HSE run on AgOs(PO4)2 in C2/m finished: calculated E_gap = 1.60 eV